Calculated properties

WScB$_4$ (221) surface in Cmmm
functional: r2SCAN
surface energy: 2.34 J m⁻²

Sr3Mg6Si5 in P63/m, (10-12) surface
functional: r2SCAN
remark: may be polar
surface energy: 0.86 J m⁻²

Ba2PtIn2BiAs2 in P3m1, (10-11) surface
functional: r2SCAN+rVV10
surface energy: 0.73 J m⁻²

Ga$_3$In$_3$Tl$_2$Te$_{14}$ (112) surface in I$\bar{4}$
functional: r2SCAN
surface energy: 0.21 J m⁻²